Computed values

HISS predicts that V_O with H and F added, near the amorphous SiO2/amorphous InGaZnO4 interface (depth in a-InGaZnO4 = 6.4 Å, relative to interface 1) (remark: one site in one model; a nearby site is lower; a lower state of another sort isn't counted; a lower structure may be missing; not checked against measurements) has an E_bind (free H and F atom reference, >0 = bound), q = +2 in both initial and final states of 8.40 eV, an energy released on binding free H and F atoms, Fermi level at the valence band maximum of amorphous InGaZnO4 of 8.40 eV and an Eb relative to isolated H and F atoms, one each (Eb > 0 if bound), EF at midgap of a-InGaZnO4 of 8.40 eV.
HSE gives V_O with H and F added, near the amorphous HfO2/amorphous InGaZnO4 interface (depth in a-HfO2 = 0.0 Å, relative to interface 1) (remark: one site in one model; includes a wider rearrangement of the stack; a lower structure may be missing; not checked against measurements) an E_bind (free H and F atom reference, >0 = bound), q = +2 in both initial and final states of 7.51 eV, an energy released on binding free H and F atoms, Fermi level at the valence band maximum of amorphous InGaZnO4 of 7.51 eV, an Eb relative to isolated H and F atoms, one each (Eb > 0 if bound), EF at midgap of a-InGaZnO4 of 7.51 eV and an Eb relative to isolated H and F atoms, one each (Eb > 0 if bound), EF at the conduction band minimum of a-InGaZnO4 of 7.51 eV.
HSE predicts that an O vacancy with added H and F near the interface of orthorhombic Hf0.5Zr0.5O2(100) on amorphous SiO2 (0.3 Å from interface 1, on the orthorhombic Hf0.5Zr0.5O2 side) (remark: one site in one model; not checked against measurements) has a binding energy (positive if bound) relative to a free H atom and a free F atom (Fermi level at mid-gap of orthorhombic Hf0.5Zr0.5O2) of 7.13 eV and a binding energy (positive if bound) relative to a free H atom and a free F atom (Fermi level at the CBM of orthorhombic Hf0.5Zr0.5O2) of 7.58 eV.